DFT results

1. Li2RaPbSe4 [I-42m]: DFT-PBEsol frequency of the lowest Γ-point optical mode (negative values denote imaginary frequencies) 49.87 1/cm
2. CaIn2Se4 [P-42m, tetragonal]: PET-OMat-S (machine-learned potential) frequency of the lowest Γ-point optical mode (negative values denote imaginary frequencies) 47.40 1/cm
3. C4Hf5O [R-3m, rhombohedral]: MACE-MPA-0 (machine-learned potential) mean atomic volume 12.4 A^3/atom
4. Cl3V, nanosheet: DFT-HSE06 (remark: doubtful: this k-mesh is coarse for a metal) conduction band minimum below the vacuum level 5.22 eV